Calculated properties

Crystal, Symmetry, System, Functional, Result
ordered ZnS0.25Se0.5Te0.25, Pmm2, -, vdW-DF-cx, mean electron effective mass 0.11 m_e
byströmite (MgSb2O6), -, -1.5% biaxial strain in the (001) plane, PBE, lowest optical phonon at the zone centre (negative if imaginary) 105.9 cm⁻¹
Ti2O3, R-3c, on the lattice of V2O3, PBE, density of states within about 0.2 eV of the Fermi level 0.509 states/eV per atom
SnGeSiO6, Cc, -, PBE, volume 13.2 Å³/atom
ordered Ta0.5Nb0.5P, P-6m2, -, vdW-DF-C09, density of states within about 0.2 eV of the Fermi level 0.194 states/eV per atom; mean Fermi velocity 3.338 10⁵ m/s
AuNi4Mn2Si, R-3m, -, optB88-vdW, density of states within about 0.2 eV of the Fermi level 0.688 states/eV per atom; spin polarisation near the Fermi level -26.60 %; largest spin moment on one atom 3.266 μB
GaB3N2P2, Amm2, at 3 GPa, PBEsol, volume 10.2 Å³/atom
BiAsSe4, Cm, -, PBE, density of states within about 0.2 eV of the Fermi level 0.547 states/eV per atom